First-principles data

* TaNbAu₄ (Cmmm): DFT (r2SCAN) average Bader charge of Ta 1.24 e, average Bader charge of Nb 1.12 e, average Bader charge of Au -0.59 e
* Ba₂LaZn₆ (P6/mmm): DFT (r2SCAN) average Bader charge of Ba 1.15 e, average Bader charge of La 1.37 e, average Bader charge of Zn -0.61 e
* RbAlTi₃O₈ (Cm): DFT (r2SCAN) average Bader charge of Rb 0.88 e, average Bader charge of Al 2.59 e, average Bader charge of Ti 2.35 e, average Bader charge of O -1.31 e
* LiAm(CN₂)₂ (P2₁/m): DFT (r2SCAN) average Bader charge of Li 0.89 e, average Bader charge of Am 2.09 e, average Bader charge of C 1.73 e, average Bader charge of N -1.61 e
* Mg₅Zr₃ (P4/mmm): DFT (r2SCAN) average Bader charge of Mg 0.16 e, average Bader charge of Zr -0.27 e
* RbHg₂F₈ (P-1): DFT (r2SCAN) average Bader charge of Rb 0.94 e, average Bader charge of Hg 1.75 e, average Bader charge of F -0.55 e
* Sr₂ZnRuO₅ (Cmc2₁): DFT (r2SCAN) average Bader charge of Sr 1.59 e, average Bader charge of Zn 1.24 e, average Bader charge of Ru 1.71 e, average Bader charge of O -1.23 e
* KDyP₄O₁₂ (C2/c): DFT (r2SCAN) average Bader charge of K 0.90 e, average Bader charge of Dy 2.38 e, average Bader charge of P 3.88 e, average Bader charge of O -1.57 e